First-principles data

At the transition-state theory on optB88-vdW//r2SCAN+rVV10 level, the reaction [C4H10O3P]H* + MoO2Cl2 → [C4H10O3P]MoO2Cl* + HCl at a full inhibitor layer of butylphosphonic acid (bound by BuPO3H2 + OH* → PC4H10O3* + H2O; 4.5 per nm²) on hydroxylated monoclinic ZrO2(-111), with 4.5 bridging OH per nm² (1.33 nm² cell, gas at 10 Pa) (remark: not checked against measurements; a chelated product may be lower; an unconfirmed saddle; the reference layer relaxed to a lower form; with estimated vibrations) shows a log10 of the reverse rate constant in s⁻¹ (400 °C) of 8.2. At the rev-vdW-DF2 level, the cleavage of adsorbed BHOC(CF<sub>3</sub>)(CHC(CF<sub>3</sub>)(O)) into surface-bound hexafluoroacetylacetonate and BH on the (111) face of iridium (hfac: hexafluoroacetylacetonate) (remark: this method missed its lab check) shows an activation barrier from the adsorbed reactant of 0.88 eV.